Computed values

monoclinic VPO$_{4}$·H$_{2}$O in #15
functional: r2SCAN with spin–orbit coupling
orbital moments (spins along [1 0 −0.57], V): -0.037 μB

rhombohedral MnFe$_{3}$Si$_{4}$ in #146
functional: r2SCAN with spin–orbit coupling
orbital moments (spins along c, Mn): 0.030 μB
orbital moments (spins along c, Fe): 0.035 μB
orbital moments (spins along a, Mn): 0.026 μB
orbital moments (spins along a, Fe): 0.029 μB

Mn5FeCo4 in P4/mmm
functional: r2SCAN with spin–orbit coupling
orbital moments (spins along a, Fe): 0.056 μB

monoclinic Mn$_{2}$Pd$_{3}$Zn in #10
functional: r2SCAN with spin–orbit coupling
orbital moments (spins along [1 0 −0.70], Mn): 0.011 μB
orbital moments (spins along b, Mn): 0.011 μB

tetragonal RuPd$_{4}$ in #87
functional: r2SCAN with spin–orbit coupling
orbital moments (spins along c, Ru): 0.089 μB
orbital moments (spins along [210], Ru): 0.095 μB
orbital moments (spins along [210], Pd): 0.012 μB

rhombohedral CaLa$_{2}$Ni$_{6}$Pt$_{3}$ in #166
functional: r2SCAN with spin–orbit coupling
orbital moments (spins along c, Ca): -0.002 μB
orbital moments (spins along c, La): -0.006 μB
orbital moments (spins along a, Ca): 0.000 μB
orbital moments (spins along a, La): -0.008 μB
orbital moments (spins along a, Ni): 0.014 μB

tetragonal Ni$_{14}$GaSn in #123
functional: r2SCAN with spin–orbit coupling
orbital moments (spins along c, Sn): 0.002 μB
orbital moments (spins along a, Sn): 0.001 μB

tetragonal ZrCrAl$_{5}$ in #123
functional: r2SCAN with spin–orbit coupling
orbital moments (spins along c, Zr): -0.002 μB
orbital moments (spins along c, Cr): -0.005 μB
orbital moments (spins along a, Zr): -0.001 μB
orbital moments (spins along a, Cr): 0.001 μB